Calculated properties

Task: estimate the r²SCAN+D4 result for Zr$_{2}$N$_{3}$H$_{2}$ (R$\bar{3}$m).
Answer: ΔE$_{f}$ -1.27 eV atom⁻¹

Task: estimate the r2SCAN result for Ca$_{3}$MgSnTe$_{5}$ (P3m1).
Answer: calculated band gap 1.01 eV

Q: What does r2SCAN give for the (10$\bar{1}$2) Y$_{5}$Ge$_{3}$ surface (P6$_{3}$/mcm)?
A: The work function φ is 3.40 eV.

Q: What does r2SCAN give for VNi (I41/amd)?
A: The ρ is 7.61 g cm⁻³, the cohesive energy per atom is 4.77 eV atom⁻¹ and the DOS(E$_{F}$) is 0.703 per eV per atom.

Task: estimate the r2SCAN result for La$_{2}$GeTe (R$\bar{3}$m).
Answer: ΔE$_{f}$ -1.50 eV atom⁻¹

Task: estimate the r2SCAN result for K$_{3}$CaHP$_{2}$O$_{8}$ (C2/m).
Answer: average volume per atom 13.9 Å³/atom

Task: estimate the r2SCAN result for the (110) MnFeCo$_{2}$ surface (P4/mmm).
Answer: surface energy 2.58 J m-2

Task: estimate the r2SCAN result for ScZr$_{5}$N$_{4}$ (C2/m).
Answer: elastic shear modulus 103 GPa and elastic modulus 259 GPa

Q: What does RPBE give for the (11$\bar{2}$0) Mn$_{4}$SnBi$_{3}$ surface (P6$_{3}$/mmc)?
A: The hydrogen adsorption energy calculated with the RPBE functional is -0.30 eV.

Task: estimate the r2SCAN result for the (010) BaSi$_{3}$O$_{7}$ surface (Ama2).
Answer: surface energy 0.52 J m-2

Task: estimate the r2SCAN result for the (100) Co$_{7}$Al$_{3}$ surface (C2/m).
Answer: work function φ 4.40 eV

Q: What does r²SCANh give for Zr$_{2}$N$_{2}$Po (P4$_{2}$/nmc)?
A: The ΔE$_{f}$ is -1.57 eV atom⁻¹.